Ti5C3P2 (R-3m), Si substituting for C (site 1 of 2), 1 in 12 | r²SCAN-L | density of states within about 0.4 eV of the Fermi level: 0.406 states/eV per atom